Calculated properties

substitutional Zr on the Ni site 4.4 Å below the Ni-terminated δ-Ni2Si(100) surface, axes b < a < c
functional: rev-vdW-DF2
height h of Zr above the top atoms of the bare surface: -4.13 Å
deviation of the zirconium atom from the regular lattice position: 0.27 Å
r(Zr–nearest Ni): 2.59 Å
r(Zr–nearest Si): 2.63 Å
q_Bader(Zr): 1.39 e
maximal displacement magnitude among host atoms: 0.54 Å